Calculated properties

monoclinic Ag₂AuSn₄ (C2/m) | r2SCAN | Au–Sn nearest-neighbor distance 2.80 Å | shortest Ag–Ag distance 2.85 Å
tetragonal FrK₂CrO₄ (I-42m) | HSE06 | computed E_g 2.2 eV
rhombohedral Ti(SO₄)₂ (R3) | r2SCAN | S–O nearest-neighbor distance 1.41 Å | Ti–O nearest-neighbor distance 1.91 Å
monoclinic C₁₁H₉N₅O₈ (Cc) | r2SCAN+rVV10 | electron density-of-states effective mass 15 mₑ | effective conduction band density of states (300 K) 1.4e+21 cm^-3 | E_CB2 − E_CB1 0.00 eV | hole effective mass 16 mₑ | hole DOS effective mass 11 mₑ | effective valence band density of states (300 K) 9.7e+20 cm^-3
Sr3LaP3 (P213) | r2SCAN+rVV10 | bulk elastic modulus 48 GPa
monoclinic C₄H₁₂N₆O₄S₂ (C2/c) | r2SCAN+rVV10 | electron effective mass m* 5.10 mₑ
rhombohedral CoPt₃O₈ (R-3m) | r2SCAN + spin-orbit coupling | orbital moment μ_L of Co for spins parallel to the c axis 0.018 Bohr magnetons | orbital moment μ_L of Pt for spins parallel to the c axis -0.003 Bohr magnetons | orbital contribution to the Co magnetic moment with spins oriented along the a axis 0.057 Bohr magnetons | orbital contribution to the Pt magnetic moment with spins oriented along the a axis 0.012 Bohr magnetons
orthorhombic BaMg₂Bi₂ (Fddd) | r2SCAN+rVV10 | principal EFG component V_zz at the Ba site -5.31 ×10²¹ V/m² | η_Q(Ba) 0.89 | Ba quadrupolar coupling constant C_Q (absolute value) 30.3 MHz | Ba NQR frequency ν_NQR (highest line) 17.0 MHz | principal EFG component V_zz at the Mg site -0.31 ×10²¹ V/m² | η_Q(Mg) 0.10